Mg2Y2LuIn (space group P-3m1) by DFT-r2SCAN => density of states within about 0.4 eV of the Fermi level 0.703 states/eV per atom, highest zone-centre vibration of the computed cell 241.6 cm⁻¹, energy of mixing from Mg2Y3In and Mg2Lu3In in the P-3m1 structure -4.520 meV/atom
tetragonal TaNb3Se2 (space group P4mm) by rVV10 => density of states within about 0.4 eV of the Fermi level 0.624 states/eV per atom, highest zone-centre vibration of the computed cell 241.3 cm⁻¹, energy of mixing from Ta2Se and Nb2Se in the P4/nmm structure -19.47 meV/atom